Calculated properties

| compound | space group | system | theory | remark | result |
|---|---|---|---|---|---|
| GeSi8C | R3m | (11-20) slab, film thickness 5.6 Å | GGA-PBEsol | - | density of states within about 0.2 eV of the Fermi level 0.283 states/eV per atom |
| FePt2 | - | (10-10)-oriented slab, ~13 Å thick, outermost Fe replaced by Cr | HISS | - | density of states within about 0.2 eV of the Fermi level 0.358 states/eV per atom; spin polarisation near the Fermi level -31.66 %; largest spin moment on one atom 3.754 μB |
| Rh2Co5 | R-3m | (11-20) slab, film thickness 5.1 Å | GGA-PBEsol | - | density of states within about 0.2 eV of the Fermi level 1.225 states/eV per atom; spin polarisation near the Fermi level -44.59 %; largest spin moment on one atom 1.978 μB |
| WRu5 | P-62m | (10-10) slab, film thickness 16.3 Å | GGA-PBEsol | - | density of states within about 0.2 eV of the Fermi level 1.039 states/eV per atom |
| YScAgCu | - | (110) film, about 10 Å thick, with La for the outermost Y | HSE | - | density of states within about 0.2 eV of the Fermi level 0.619 states/eV per atom |
| Ca2YAu3 | Cmmm | (010) slab, film thickness 7.6 Å | HSE | - | density of states within about 0.2 eV of the Fermi level 0.562 states/eV per atom |
| TiCoAl2 | R-3m | - | r2SCAN+rVV10 | - | density of states within about 0.2 eV of the Fermi level 0.735 states/eV per atom; mean Fermi velocity 2.832 10⁵ m/s; spin polarisation near the Fermi level -26.80 %; largest spin moment on one atom 1.604 μB |
| V4Ru3Co | P4/mmm | (110) surface, 10.5 Å film | r²SCAN | doubtful | density of states within about 0.2 eV of the Fermi level 0.857 states/eV per atom; spin polarisation near the Fermi level 6.26 %; largest spin moment on one atom 1.627 μB |
| ZrNi2Si2 | I4/mmm | (100) slab, film thickness 11.2 Å | vdW-DF-cx | - | density of states within about 0.2 eV of the Fermi level 0.762 states/eV per atom |
| Pt5NiGeSi2 | I-4m2 | - | HSE | - | density of states within about 0.2 eV of the Fermi level 0.236 states/eV per atom |
| BaAg2Sn2 | I4/mmm | (100) surface, 4.8 Å film | HSE | - | density of states within about 0.2 eV of the Fermi level 0.749 states/eV per atom |
| LaYSeS | R3m | (11-20) slab, film thickness 16.1 Å | GGA-PBEsol | - | density of states within about 0.2 eV of the Fermi level 0.591 states/eV per atom |